First-principles data

hafnium monosilicide (HfSi) (No. 62), point defect C_Si by PBEsol (remark: not checked against measurements) → formation energy relative to the most stable C site in the extreme Hf-rich limit, where a native defect has zero formation energy 0.00 eV, formation energy relative to the most stable C site in the extreme Si-rich limit, where a native defect has zero formation energy 1.71 eV, ΔEf relative to the most stable C site (midpoint chemical potentials) 0.00 eV